Within r2SCAN+U, O5 Sr3 V1 [P4/nbm] is found to have a ΔE_f of -3.00 eV/atom. Within r2SCAN meta-GGA, Ni6 Sn6 Ta5 [Cm] is found to have a ΔE_f of -0.23 eV/atom. Within r2SCAN meta-GGA, Al1 B1 O3 [Pna21] is found to have a ΔE_f of -2.88 eV/atom. NaCo2F6 [P312] was studied in r2SCAN+U, where its ΔE_f equals -2.39 eV/atom. Within r2SCAN+rVV10, Cu2 Pd3 Te4 [Cm] is found to have a ΔE_f of -0.18 eV/atom. CuPt3CrS5 [Imm2] was studied in r2SCAN+rVV10, where its ΔE_f equals -0.48 eV/atom. Within r2SCAN meta-GGA, Cu2MoO3 [P3] (no spin) is found to have a ΔE_f of -1.28 eV/atom. Th2Sc [I4/mmm] was studied in r2SCAN meta-GGA, where its ΔE_f equals 0.05 eV/atom. BiPtTiO6 [P-3] was studied in r2SCAN+rVV10, where its ΔE_f equals -1.72 eV/atom. Within r2SCAN meta-GGA, Ba2GaO3 [P63mc] is found to have a ΔE_f of -2.46 eV/atom. Within r2SCAN+U, Ba1 Cr2 O6 Ru1 [P2/m] is found to have a ΔE_f of -2.21 eV/atom. Gd1 Ir1 O3 [Imma] was studied in r2SCAN meta-GGA, where its ΔE_f equals -2.15 eV/atom. Within r2SCAN+rVV10, Ag17 Pt4 Se11 [P-3] (without spin polarization) is found to have a ΔE_f of -0.17 eV/atom. Within r2SCAN meta-GGA, Be2AlGe2N5 [P-3m1] is found to have a ΔE_f of -0.69 eV/atom. Within r2SCAN meta-GGA, Mg2 O7 Ru2 [I4122] is found to have a ΔE_f of -1.68 eV/atom. Within r2SCAN+rVV10, Hg1 In4 Se9 Zn2 [P3m1] is found to have a ΔE_f of -0.60 eV/atom.